Calculated properties

We ran MACE-MPA-0 (machine-learned potential) on the Se_S defect (next to 3 Sn) in rhombohedral ZrSn₃S₈ (R3̄m) (1 out of 16) and found that its energy of substitution is 0.09 eV.